DFT results

Q: What does rev-vdW-DF2 give for PtBr₃ (platinum(III) bromide) [R-3]?
A: The shortest Br-Pt distance is 2.468 Å.